Calculated properties

Formula & Symmetry & System & Method & Remark & Result \\
\hline
VWSe4 & P-6m2, #187 & neutral vacant selenium site (Va(Se)) (next to 3 W), simulation box of 24 atoms & PBE+D3(BJ) & - & electronic density of states near the Fermi level (within about 0.4 eV) 0.341 states/eV per atom; DOS spin polarization near E_F -23.96 %; net spin magnetization integrated over the cell 3.484 μB; maximum spin magnetic moment on a single atom 0.853 μB \\
Ta2ZrHfSe8 & P2/m, #10 & arsenic on the selenium site (As(Se)) (next to 2 Hf and 1 Ta), with 12.5% arsenic & r2SCAN+D3(BJ) & - & electronic density of states near the Fermi level (within about 0.4 eV) 0.302 states/eV per atom \\
face-centered cubic palladium & - & substitutional silver (Ag(Pd)), on 1 of 27 sublattice sites & LDA (VWN) & - & electronic density of states near the Fermi level (within about 0.4 eV) 1.743 states/eV per atom \\
VTiS2Se2 & P3m1, #156 & chlorine on the sulfur site (Cl(S)) (next to 3 Ti), with 25% chlorine & PBE+D3(BJ) & - & electronic density of states near the Fermi level (within about 0.4 eV) 0.428 states/eV per atom; DOS spin polarization near E_F -6.00 %; net spin magnetization integrated over the cell 2.499 μB; maximum spin magnetic moment on a single atom 0.827 μB \\
Mo2W & P-3m1, #164 & - & AM05 & - & electronic density of states near the Fermi level (within about 0.4 eV) 0.618 states/eV per atom \\
WNbS2Se2 & P3m1, #156 & indium on the niobium site (In(Nb)), on 1 of 4 sublattice sites & LDA & - & electronic density of states near the Fermi level (within about 0.4 eV) 0.291 states/eV per atom \\
NbTaTiC3 & Pm, #6 & neutral vacant carbon site (Va(C)) (site 3 of 6), simulation box of 24 atoms & r²SCAN & - & electronic density of states near the Fermi level (within about 0.4 eV) 0.315 states/eV per atom \\
W4Ge3Si5 & Cm, #8 & neutral silicon antisite on the germanium site (Si(Ge)) (site 1 of 3), simulation box of 36 atoms & r²SCAN & - & electronic density of states near the Fermi level (within about 0.4 eV) 0.135 states/eV per atom \\
GaMn2CrN & Pmm2, #25 & titanium on the chromium site (Ti(Cr)) (site 2 of 2), with 25% titanium & PBE & - & electronic density of states near the Fermi level (within about 0.4 eV) 0.846 states/eV per atom; DOS spin polarization near E_F -1.47 %; net spin magnetization integrated over the cell 10.37 μB; maximum spin magnetic moment on a single atom 1.355 μB \\
Mo3NbC2N2 & P3m1, #156 & - & r2SCAN+rVV10 & - & electronic density of states near the Fermi level (within about 0.4 eV) 0.274 states/eV per atom \\
Pd4Te3S5 & R3, #146 & - & PBE & - & electronic density of states near the Fermi level (within about 0.4 eV) 0.527 states/eV per atom \\
InGaAsSb & R3m & Sn substituting for In, 1 in 7 & optB88-vdW & doubtful & electronic density of states near the Fermi level (within about 0.4 eV) 0.145 states/eV per atom \\
L12 AuPd3 & - & - & PBE & doubtful & electronic density of states near the Fermi level (within about 0.4 eV) 1.180 states/eV per atom; alloy formation energy referenced to the Fm-3m phases of palladium and gold -49.38 meV/atom \\
CrMoW2N4 & P-3m1, #164 & neutral vacant tungsten site (Va(W)), simulation box of 32 atoms & r²SCAN & - & electronic density of states near the Fermi level (within about 0.4 eV) 0.294 states/eV per atom; DOS spin polarization near E_F -4.38 % \\
TiCo2Al & P4/mmm & Fe substituting for Al, 12.5% Fe & PBE & - & electronic density of states near the Fermi level (within about 0.4 eV) 0.614 states/eV per atom; DOS spin polarization near E_F 21.86 %; net spin magnetization integrated over the cell 11.97 μB; maximum spin magnetic moment on a single atom 2.787 μB \\
A15 Nb3Ge & Pm-3n & - & r²SCAN & doubtful & electronic density of states near the Fermi level (within about 0.4 eV) 0.993 states/eV per atom \\